DFT results

[LDA] ordered Ba0.5Sr0.5 in P-3m1, trigonal, (10-10)-oriented surface, 14.7 Å film: work function = 2.51 eV
[HSE06] AuMgZn2 in I4/mmm, tetragonal, (100)-oriented surface, 6.0 Å film: work function = 4.10 eV
[r2SCAN] NbNi4 in Imma, (001) surface, 12.2 Å film: work function = 4.77 eV
[HSE06] Au5Cu in P4/mmm, tetragonal, (110)-oriented surface, 6.1 Å film: work function = 4.93 eV
[LDA] Pt6Ni5Si in Cmmm, (010) surface, 17.3 Å film: work function = 5.40 eV
[LDA] BCuTi in Cmcm, orthorhombic, (001)-oriented surface, 6.0 Å film: work function = 4.37 eV
[PBEsol] Ni2Si3Ti in I4/mmm, tetragonal, (101)-oriented surface, 11.0 Å film: work function = 4.55 eV
[r2SCAN] Al5CuRu4 in P4/m, tetragonal, (101)-oriented surface, 11.0 Å film: work function = 4.18 eV
[HSE06] AuRuTi2 in P4/mmm, tetragonal, (110)-oriented surface, 8.6 Å film: work function = 4.40 eV
[r2SCAN] Fe8N in I4/mmm, (101) surface, 12.4 Å film: work function = 4.70 eV
[r2SCAN+rVV10] CSc3 in R-3m, rhombohedral, (11-20)-oriented surface, 6.5 Å film: work function = 3.06 eV
[r2SCAN] Mo4TaTi in Cmmm, orthorhombic, (100)-oriented surface, 4.4 Å film: work function = 4.49 eV
[r2SCAN+SOC] FeGaHfIr in F-43m, cubic, (110)-oriented surface, 4.3 Å film: work function = 4.20 eV
[PBEsol] AgCuScY in P4mm, tetragonal, (110)-oriented surface, 11.9 Å film: work function = 3.42 eV
[PBEsol] Ga2Ir2Ta2Zr in R-3m, rhombohedral, (10-11)-oriented surface, 11.1 Å film: work function = 4.67 eV
[optB86b-vdW] FeSi-type AlPt, (001)-oriented surface, 9.7 Å film: work function = 4.69 eV